Calculated properties

According to DFT-PBEsol, In3Al3Sb2As4 in P3m1 (under 1 GPa pressure) (remark: without LO-TO splitting) has a highest Γ-point phonon frequency of 368 cm⁻¹.
At the r²SCANh+SOC level, KAg2YCl6 in R-3 shows a cell volume per atom of 30.0 A^3/atom.